DFT results

We ran r²SCAN on Al1 Au1 Ti1 Zn1 (space group Pmmm) (remark: metallic, and in good metals electrons carry most of the heat) and found that its bulk over shear modulus is 1.99, its longitudinal sound speed is 4.89 km/s, its transverse sound speed is 2.68 km/s, its mean sound speed is 2.99 km/s, its Debye temperature is 356 K and its minimum lattice thermal conductivity is 0.91 W/(m K).

When BaFeRhO6 (space group P312) is calculated with HSE, the theoretical band gap is 1.77 eV.

When B14 Ni1 Sc4 (space group P4/mnc) is calculated with r²SCAN, the resistivity times mean free path along worst axis is 44.3 ×10⁻¹⁶ Ω m².

When Hf1 Sc1 Zn6 (space group Amm2) is calculated with r²SCAN, the plasma frequency is 4.46 eV, the rms Fermi velocity is 5.70 ×10⁵ m/s, the resistivity times mean free path is 15.5 ×10⁻¹⁶ Ω m², the lowest plasma frequency is 3.51 eV, the highest plasma frequency is 4.98 eV and the resistivity times mean free path along best axis is 12.4 ×10⁻¹⁶ Ω m².